Simulation summary

Task: estimate the PET-OMat-S+D3(BJ) (machine-learned potential) result for WMo2Se3Te3 (space group Cm).
Answer: bulk modulus K 55 GPa